Calculations on a (112̄0) slab of KNaCu₂Te₂ (P3̄m1) (8.8 Å thick) with LDA yield a valence band maximum below the vacuum level of 4.5 eV.

With HSE06, we obtain for a (110) slab of chalcopyrite CdSiSb₂ (6.7 Å thick) a valence band maximum below the vacuum level of 5.1 eV.

Calculations on the (11-20) surface of YGaN2 (P3m1) (3.5 Å film) with HSE06 yield a valence band maximum below the vacuum level of 4.2 eV.

With TM, we obtain for a sheet of TlGeF2Br (P21/m) (2 layers) a valence band maximum below the vacuum level of 5.9 eV.

With r2SCAN, we obtain for a (112̄0) slab of SrHfP₂ (R3m) (7.6 Å thick) a valence band maximum below the vacuum level of 3.6 eV.

Calculations on a (112̄0) slab of ordered Mg₀.₅Cd₀.₅Se (R3̄m) (3.9 Å thick) with r2SCAN yield a valence band maximum below the vacuum level of 5.6 eV.

Calculations on a (100) slab of FrLiHgSe₂ (I4̄m2) (4.4 Å thick) with PBEsol yield a valence band maximum below the vacuum level of 4.8 eV.

Calculations on a (100) slab of AuAg₂SiSe₄ (I4̄2m) (11.5 Å thick) with HSE06 yield a valence band maximum below the vacuum level of 6.2 eV.

Calculations on the (110) surface of HgZnO2 (I-42d) (3.5 Å film) with PBEsol+D3(BJ) yield a valence band maximum below the vacuum level of 5.8 eV.

With HISS, we obtain for a (112̄0) slab of In₂Ga₂P₃As (P3m1) (6.0 Å thick) a valence band maximum below the vacuum level of 6.1 eV.

With r2SCAN+D3(BJ)-ATM, we obtain for neutral V_S in a sheet of ordered GaTe₀.₅S₀.₅ (32-atom simulation cell) a valence band maximum below the vacuum level of 5.5 eV.

Calculations on a two-dimensional crystal of Sn₄GeSSe₉ (Cm) (number of layers: 1) with optB88-vdW (remark: doubtful) yield a valence band maximum below the vacuum level of 6.1 eV.

With GAM, we obtain for the (11-20) surface of AcGaF6 (R-3m) (10.7 Å film) a valence band maximum below the vacuum level of 9.0 eV.

Calculations on a (311) slab of fluorite-type RaF₂ (9.5 Å thick) with mBEEF yield a valence band maximum below the vacuum level of 6.4 eV.

With rev-vdW-DF2, we obtain for a sheet of GaTeSiAs (P3m1) (3 layers) (remark: doubtful) a valence band maximum below the vacuum level of 5.3 eV.

With SOGGA, we obtain for a (100) slab of Zn₂NBr (Pna2₁) (12.4 Å thick) a valence band maximum below the vacuum level of 5.6 eV.